DFT results

compound  space group  functional  result
Sm3NbO4S3  Pna21  r2SCAN meta-GGA  m*_DOS (electrons) 15 m_0; 300 K effective density of conduction-band states NC 1.4e+21 cm⁻³; energy separation to the next conduction band 0.00 eV; effective mass of holes 1.4 m_0; hole density-of-states effective mass 2.2 m_0; VB effective density of states at 300 K 8.4e+19 cm⁻³
TeSe2  R-3m  r2SCAN+rVV10  m*_DOS (electrons) 0.17 m_0; 300 K effective density of conduction-band states NC 1.8e+18 cm⁻³; energy separation to the next conduction band 0.94 eV; effective mass of holes 0.58 m_0; hole density-of-states effective mass 2.2 m_0; VB effective density of states at 300 K 8.2e+19 cm⁻³
Cd2MgRb3F9  #164  r2SCAN meta-GGA  m*_DOS (electrons) 0.51 m_0; 300 K effective density of conduction-band states NC 9.1e+18 cm⁻³; energy separation to the next conduction band 2.51 eV; effective mass of holes 5.5 m_0; hole density-of-states effective mass 17 m_0; VB effective density of states at 300 K 1.8e+21 cm⁻³
CdSb2  I4122  r2SCAN+rVV10  m*_DOS (electrons) 0.15 m_0; 300 K effective density of conduction-band states NC 1.5e+18 cm⁻³; energy separation to the next conduction band 2.50 eV; effective mass of holes 0.31 m_0; hole density-of-states effective mass 0.32 m_0; VB effective density of states at 300 K 4.6e+18 cm⁻³
IrBr3  P-31m  r2SCAN+rVV10  m*_DOS (electrons) 3.5 m_0; 300 K effective density of conduction-band states NC 1.6e+20 cm⁻³; energy separation to the next conduction band 0.00 eV; effective mass of holes 1.7 m_0; hole density-of-states effective mass 3.8 m_0; VB effective density of states at 300 K 1.9e+20 cm⁻³
VK3Cl7  #8  r2SCAN+U+rVV10  m*_DOS (electrons) 3.5 m_0; 300 K effective density of conduction-band states NC 1.6e+20 cm⁻³; CB1–CB2 separation within the CBM spin channel 0.01 eV; spin splitting between the conduction band edges 0.87 eV; effective mass of holes 13 m_0; hole density-of-states effective mass 6.9 m_0
hexagonal GeSb2Te4  -  r2SCAN+rVV10  m*_DOS (electrons) 0.97 m_0; 300 K effective density of conduction-band states NC 2.4e+19 cm⁻³; energy separation to the next conduction band 0.00 eV; effective mass of holes 0.10 m_0; hole density-of-states effective mass 0.12 m_0; VB effective density of states at 300 K 1.1e+18 cm⁻³
MnSiF6  #148  r2SCAN+U  m*_DOS (electrons) 0.59 m_0; 300 K effective density of conduction-band states NC 1.1e+19 cm⁻³; CB1–CB2 separation within the CBM spin channel 0.42 eV; energy separation to the next valence band of the same spin 0.00 eV
Na2Ni(C5O5)2·6H2O  #2  r2SCAN+U+rVV10  m*_DOS (electrons) 17 m_0; 300 K effective density of conduction-band states NC 1.8e+21 cm⁻³; CB1–CB2 separation within the CBM spin channel 0.00 eV; spin splitting between the conduction band edges 0.01 eV; effective mass of holes 2.8 m_0; hole density-of-states effective mass 2.3 m_0
La2NBr2F  #72  r2SCAN meta-GGA  m*_DOS (electrons) 0.73 m_0; 300 K effective density of conduction-band states NC 1.6e+19 cm⁻³; energy separation to the next conduction band 0.76 eV; effective mass of holes 2.5 m_0; hole density-of-states effective mass 5.9 m_0; VB effective density of states at 300 K 3.6e+20 cm⁻³
IrLi7O6  #146  r2SCAN meta-GGA  m*_DOS (electrons) 17 m_0; 300 K effective density of conduction-band states NC 1.8e+21 cm⁻³; CB1–CB2 separation within the CBM spin channel 0.01 eV; effective mass of holes 7.1 m_0; hole density-of-states effective mass 9.5 m_0; VB effective density of states at 300 K 7.3e+20 cm⁻³
PtAc2RaO5  #127  r2SCAN meta-GGA  m*_DOS (electrons) 1.2 m_0; 300 K effective density of conduction-band states NC 3.3e+19 cm⁻³; energy separation to the next conduction band 0.00 eV; effective mass of holes 2.7 m_0; hole density-of-states effective mass 3.3 m_0; VB effective density of states at 300 K 1.5e+20 cm⁻³
C13H11BrO2  P21  r2SCAN+rVV10  m*_DOS (electrons) 7.9 m_0; 300 K effective density of conduction-band states NC 5.6e+20 cm⁻³; energy separation to the next conduction band 0.00 eV; effective mass of holes 7.9 m_0; hole density-of-states effective mass 5.6 m_0; VB effective density of states at 300 K 3.4e+20 cm⁻³
BeZn2Cl6  #15  r2SCAN+rVV10  m*_DOS (electrons) 0.51 m_0; 300 K effective density of conduction-band states NC 9.1e+18 cm⁻³; energy separation to the next conduction band 0.49 eV; effective mass of holes 4.4 m_0; hole density-of-states effective mass 5.1 m_0; VB effective density of states at 300 K 2.9e+20 cm⁻³
K3OCl  #62  r2SCAN+rVV10  m*_DOS (electrons) 0.44 m_0; 300 K effective density of conduction-band states NC 7.2e+18 cm⁻³; energy separation to the next conduction band 1.32 eV; effective mass of holes 2.6 m_0; hole density-of-states effective mass 6.3 m_0; VB effective density of states at 300 K 3.9e+20 cm⁻³
Na8As2Te  Immm  r2SCAN+rVV10  m*_DOS (electrons) 0.13 m_0; 300 K effective density of conduction-band states NC 1.2e+18 cm⁻³; energy separation to the next conduction band 1.55 eV; effective mass of holes 0.81 m_0; hole density-of-states effective mass 1.6 m_0; VB effective density of states at 300 K 5.2e+19 cm⁻³
Tl2SrTa2O7  I4/mmm  r2SCAN meta-GGA  m*_DOS (electrons) 1.1 m_0; 300 K effective density of conduction-band states NC 2.9e+19 cm⁻³; energy separation to the next conduction band 0.10 eV; effective mass of holes 1.5 m_0; hole density-of-states effective mass 4.5 m_0; VB effective density of states at 300 K 2.4e+20 cm⁻³
PuCs4Cl7  #12  r2SCAN+rVV10  m*_DOS (electrons) 7.3 m_0; 300 K effective density of conduction-band states NC 4.9e+20 cm⁻³; CB1–CB2 separation within the CBM spin channel 0.05 eV; spin splitting between the conduction band edges 1.59 eV; hole density-of-states effective mass 11 m_0; VB effective density of states at 300 K 8.7e+20 cm⁻³
Th3As2N2  C2/m  r2SCAN meta-GGA  m*_DOS (electrons) 0.51 m_0; 300 K effective density of conduction-band states NC 9.2e+18 cm⁻³; energy separation to the next conduction band 1.08 eV; effective mass of holes 0.55 m_0; hole density-of-states effective mass 1.0 m_0; VB effective density of states at 300 K 2.5e+19 cm⁻³
GaF3·3H2O  R3m  r2SCAN+rVV10  m*_DOS (electrons) 0.52 m_0; 300 K effective density of conduction-band states NC 9.5e+18 cm⁻³; energy separation to the next conduction band 4.58 eV; effective mass of holes 6.0 m_0; hole density-of-states effective mass 17 m_0; VB effective density of states at 300 K 1.7e+21 cm⁻³
Pb2YSbO6  Fm-3m  r2SCAN meta-GGA  m*_DOS (electrons) 0.71 m_0; 300 K effective density of conduction-band states NC 1.5e+19 cm⁻³; energy separation to the next conduction band 1.76 eV; effective mass of holes 1.9 m_0; hole density-of-states effective mass 8.7 m_0; VB effective density of states at 300 K 6.4e+20 cm⁻³
Bi2Pb2Se5  #164  r2SCAN+rVV10  m*_DOS (electrons) 0.25 m_0; 300 K effective density of conduction-band states NC 3.2e+18 cm⁻³; energy separation to the next conduction band 0.48 eV; effective mass of holes 0.36 m_0; hole density-of-states effective mass 0.35 m_0; VB effective density of states at 300 K 5.2e+18 cm⁻³
Hg3Se2Br2  #12  r2SCAN+rVV10  m*_DOS (electrons) 0.26 m_0; 300 K effective density of conduction-band states NC 3.4e+18 cm⁻³; energy separation to the next conduction band 0.53 eV; effective mass of holes 1.1 m_0; hole density-of-states effective mass 1.4 m_0; VB effective density of states at 300 K 4e+19 cm⁻³
UAc2Rb3Se6  #12  r2SCAN+rVV10  m*_DOS (electrons) 0.74 m_0; 300 K effective density of conduction-band states NC 1.6e+19 cm⁻³; CB1–CB2 separation within the CBM spin channel 0.26 eV; spin splitting between the conduction band edges 0.14 eV; effective mass of holes 34 m_0; hole density-of-states effective mass 15 m_0
Zr9LaO20  #1  r2SCAN meta-GGA  m*_DOS (electrons) 5.3 m_0; 300 K effective density of conduction-band states NC 3.1e+20 cm⁻³; CB1–CB2 separation within the CBM spin channel 3.05 eV; spin splitting between the conduction band edges 3.11 eV; effective mass of holes 9.1 m_0; hole density-of-states effective mass 9.1 m_0
Pu2RbSbS8  #8  r2SCAN+rVV10  m*_DOS (electrons) 11 m_0; 300 K effective density of conduction-band states NC 8.8e+20 cm⁻³; CB1–CB2 separation within the CBM spin channel 0.03 eV; spin splitting between the conduction band edges 1.24 eV; effective mass of holes 1.4 m_0; hole density-of-states effective mass 1.5 m_0
Bi2Rh2TaSc  #31  r2SCAN meta-GGA  m*_DOS (electrons) 2.0 m_0; 300 K effective density of conduction-band states NC 7e+19 cm⁻³; energy separation to the next conduction band 0.00 eV; effective mass of holes 0.58 m_0; hole density-of-states effective mass 1.1 m_0; VB effective density of states at 300 K 2.7e+19 cm⁻³
HfCrAgS4  #74  r2SCAN meta-GGA  m*_DOS (electrons) 0.63 m_0; 300 K effective density of conduction-band states NC 1.3e+19 cm⁻³; CB1–CB2 separation within the CBM spin channel 0.02 eV; effective mass of holes 0.93 m_0; hole density-of-states effective mass 1.3 m_0; VB effective density of states at 300 K 3.7e+19 cm⁻³
Ra(OH)Br·2H2O  #129  r2SCAN+rVV10  m*_DOS (electrons) 0.36 m_0; 300 K effective density of conduction-band states NC 5.3e+18 cm⁻³; energy separation to the next conduction band 0.12 eV; effective mass of holes 6.5 m_0; hole density-of-states effective mass 9.4 m_0; VB effective density of states at 300 K 7.3e+20 cm⁻³
Nb2CaO6  #12  r2SCAN meta-GGA  m*_DOS (electrons) 1.9 m_0; 300 K effective density of conduction-band states NC 6.4e+19 cm⁻³; energy separation to the next conduction band 0.40 eV; effective mass of holes 1.9 m_0; hole density-of-states effective mass 3.5 m_0; VB effective density of states at 300 K 1.6e+20 cm⁻³
Ga11LaSr2O20  #8  r2SCAN meta-GGA  m*_DOS (electrons) 0.35 m_0; 300 K effective density of conduction-band states NC 5.1e+18 cm⁻³; energy separation to the next conduction band 1.55 eV; effective mass of holes 5.3 m_0; hole density-of-states effective mass 8.6 m_0; VB effective density of states at 300 K 6.3e+20 cm⁻³
LiNaNH  #62  r2SCAN meta-GGA  m*_DOS (electrons) 0.39 m_0; 300 K effective density of conduction-band states NC 6.2e+18 cm⁻³; energy separation to the next conduction band 2.21 eV; effective mass of holes 1.8 m_0; hole density-of-states effective mass 5.0 m_0; VB effective density of states at 300 K 2.8e+20 cm⁻³